HSE06-D3(BJ) on r2SCAN+rVV10 geometries predicts that a 5-layer stack of BN in Ab Bc Ca Ab Ca stacking (bottom-up stacking notation, uppercase anions) (remark: not checked against measurements) has an electrostatic potential offset between vacuum plateaus (top minus bottom) of 235.6 mV and a 2D polarization P_z (+z upward, normal to the layers) of 2.086 pC/m.
rev-vdW-DF2 gives a bilayer van der Waals heterostructure of PtSe₂ on HfSe₂ with parallel AbC AbC stacking (sites labeled bottom to top, uppercase for anions and lowercase for cations, strained to the same lattice parameter) (remark: not checked against measurements) an electrostatic potential offset between vacuum plateaus (top minus bottom) of -82.0 mV, an interlayer shear frequency ω_S in the rigid-layer model of 17.7 1/cm and a wavenumber of the rigid-layer breathing mode of 27.0 1/cm.
HSE06-D3(BJ) on r2SCAN+rVV10 geometries predicts that 3R-stacked bilayer WS₂ (AbA BcB) (+2% in-plane biaxial strain, sites labeled bottom to top, uppercase for anions and lowercase for cations) (remark: not checked against measurements) has an electrostatic potential offset between vacuum plateaus (top minus bottom) of -53.3 mV.
HSE06-D3(BJ) on r2SCAN+rVV10 geometries gives a bilayer of α-In2Se3 (fourfold side down) on α-In2Se3 (fourfold side up) in AcBbA BcCaB stacking (at +1% biaxial strain, sites lettered from the bottom, anions in capitals) (remark: not checked against measurements; a layer's own planes slip at some shifts, so it may keep its form only by symmetry) an electrostatic potential offset between vacuum plateaus (top minus bottom) of 6.3 mV.
HSE06-D3(BJ) on r2SCAN+rVV10 geometries gives a WSSe/WSe₂ heterobilayer with AbA BaB stacking (WSSe on top, S-W-Se from bottom to top) (sites labeled bottom to top, uppercase for anions and lowercase for cations, strained to the same lattice parameter) (remark: not checked against measurements) an electrostatic potential offset between vacuum plateaus (top minus bottom) of 696.6 mV.
rev-vdW-DF2 gives a bilayer of MoSSe (Se-Mo-S from the bottom) on MoSe2 in AbA AbA stacking (sites labeled bottom to top, uppercase for anions and lowercase for cations, strained to the same lattice parameter) (remark: not checked against measurements) an electrostatic potential offset between vacuum plateaus (top minus bottom) of -731.6 mV.
HSE06-D3(BJ) on r2SCAN+rVV10 geometries gives a 3-layer stack of GaS in AbbA BccB CbbC stacking (sites lettered from the bottom, anions in capitals) (remark: not checked against measurements) an electrostatic potential offset between vacuum plateaus (top minus bottom) of -7.0 mV and a 2D polarization P_z (+z upward, normal to the layers) of -0.062 pC/m.
HSE06-D3(BJ) on r2SCAN+rVV10 geometries gives a stack of MoS2, WS2 and WS2 (bottom to top) in AbA BcB CbC stacking (sites labeled bottom to top, uppercase for anions and lowercase for cations, strained to the same lattice parameter) (remark: not checked against measurements) an electrostatic potential offset between vacuum plateaus (top minus bottom) of -25.5 mV and a 2D polarization P_z (+z upward, normal to the layers) of -0.226 pC/m.